CuF₂O₆S₂ [P1̄]; r²SCAN+rVV10; isochoric specific heat at 298 K: 0.686 J/(g K)
HgGeSe [Pmn21]; r²SCAN + spin-orbit coupling (remark: The undoped crystal's own electrons and holes change the coefficient by 10 μV/K or more up to 10¹⁹ per cm³ at 600 K and up to 10²⁰ at 900 K, and the second set's often at heavier doping and lower temperature too. Those values, of which some even have their sign reversed, hang on the gap, and on giving electrons and holes the same relaxation time. r2SCAN usually makes a gap too narrow. HSE06 gives these bands a gap of 0.45 eV); undoped Seebeck coefficient (a, 300 K): -550 μV/K; undoped Seebeck coefficient (a, 600 K): -327 μV/K; undoped Seebeck coefficient (a, 900 K): -252 μV/K; undoped Seebeck coefficient (b, 300 K): 34 μV/K; undoped Seebeck coefficient (b, 600 K): 45 μV/K; undoped Seebeck coefficient (b, 900 K): 35 μV/K
Na₂PdS₂ [Cmc2₁]; r2SCAN meta-GGA (remark: signs depend on the cell's orientation); piezoelectric stress coefficient (e15): -0.12 C/m²; piezoelectric stress coefficient (e24): -0.09 C/m²; piezoelectric stress coefficient (e31): 0.04 C/m²; piezoelectric stress coefficient (e32): 0.06 C/m²; piezoelectric stress coefficient (e33): -0.06 C/m²
Hf₅Te₄ [I4/m], 300 K; r2SCAN meta-GGA; frequency below which heat is carried in 100 nm grains (50%): 51 cm-1; frequency below which heat is carried in 100 nm grains (90%): 118 cm-1
K2NbCl6 [P4/mnc]; PBEsol+U; strongest infrared line: 316 cm-1; strongest infrared line's intensity: 671 km/mol; total infrared intensity: 1503 km/mol; highest polar longitudinal frequency: 356 cm-1
BaSe₄Y₂ [Cmcm]; r²SCAN+rVV10 and r²SCAN; electron Frohlich coupling: 1.76; electron polaron binding: 42 meV; electron polaron mass: 0.68 m_e; hole Frohlich coupling: 2.15; hole polaron binding: 53 meV; hole polaron mass: 1.5 m_e
Pd3B [Pnma]; r2SCAN meta-GGA; electron phonon coupling lambda: 0.28; three lowest branches share of lambda: 14 %; superconducting temperature: 0.00 K; superconducting temperature anisotropic: 0.00 K; Sommerfeld coefficient with phonon enhancement: 4.2 mJ/(K² mol of formula units); states of both spins at Fermi level: 0.35 per eV per atom
AsPRu [Pmn2₁]; r2SCAN meta-GGA; strongest Raman line: 226 cm-1; strongest Raman line percent of area: 37; strongest Raman line efficiency: 4800 ×10⁻⁹ per cm per sr; total Raman efficiency: 13000 ×10⁻⁹ per cm per sr; mean electronic permittivity: 18.70